[r2SCAN] orthorhombic Nb2W3C3N2 (Amm2, no. 38): mass per unit volume = 12.56 g/cc, energy relative to competing phases = 33 meV atom⁻¹, cohesive energy Ec = 7.53 eV atom⁻¹, Fermi-level density of states = 0.13 per eV per atom
[r2SCAN+rVV10] hexagonal KLaS2 (P63/mmc, no. 194): lowest optical phonon frequency ω_opt(Γ) = 39 cm^-1, top of the phonon spectrum at Γ with the LO–TO correction applied = 294 cm^-1, wavenumber of the lowest infrared-active vibration = 154 cm^-1, zero-frequency birefringence = 0.98
[PET-MAD scaled to r2SCAN, in a cluster expansion on structures that the potential relaxed and DFT didn't] tetragonal ZrCuSi (P4/nmm, no. 129), pair: Cu Si (remark: or higher): order–disorder temperature TOD from a cluster expansion fitted to ML-potential energies and scaled to DFT = 4000 K, temperature of complete disorder from a cluster expansion fitted to a machine-learned potential and scaled to DFT = 4000 K
[HSE06, on the structure from r2SCAN, of the electrons alone, at long wavelengths] cubic NiSi3P4 (P-43m, no. 215): n (HSE06) = 3.739, birefringence at the HSE06 level = 0.000
[PBEsol, Reuss's bound at 300 K] Tb2Pd2In (P4/mbm): BR (300 K, PBEsol) = 91.2 GPa
[r2SCAN] monoclinic Fe3ZnAl2 (C2/m, no. 12): mass per unit volume = 6.23 g/cc, energy relative to competing phases = 12 meV atom⁻¹, cohesive energy Ec = 3.96 eV atom⁻¹, Fermi-level density of states = 0.40 per eV per atom
[HSE06] SrMgHF3 (Cmc21): computed VBM–CBM gap = 6.85 eV
[HSE06] trigonal CaNb2O6 (P-31m, no. 162): high-frequency dielectric constant = 4.03, lowest optical phonon frequency ω_opt(Γ) = -110 cm^-1, top of the phonon spectrum at Γ with the LO–TO correction applied = 764 cm^-1
[r2SCAN] monoclinic CoRuS4 (P21/c, no. 14): mass per unit volume = 5.47 g/cc, energy relative to competing phases = 15 meV atom⁻¹, cohesive energy Ec = 4.37 eV atom⁻¹, Fermi-level density of states = 0.18 per eV per atom
[r2SCAN+rVV10] KSn2As2 (P63/mmc): mass per unit volume = 5.05 g/cc, cohesive energy Ec = 3.16 eV atom⁻¹, Fermi-level density of states = 0.334 per eV per atom
[r2SCAN] tetragonal KTaSiO5 (P41, no. 76): formation energy = -2.97 eV atom⁻¹
[r2SCAN] hexagonal Na6SnSb (P-6m2, no. 187): spin polarization of the current (negative for minority spin) = 0.0 %, smallest unscreened plasma frequency for any polarisation direction = 0.45 eV, maximum plasma frequency over all directions = 2.67 eV, product of bulk resistivity and electron mean free path = 42.7 10⁻¹⁶ Ω m², (ρλ)_min (best transport axis) = 29.1 10⁻¹⁶ Ω m², ρ × λ (worst-case axis) = 616.8 10⁻¹⁶ Ω m²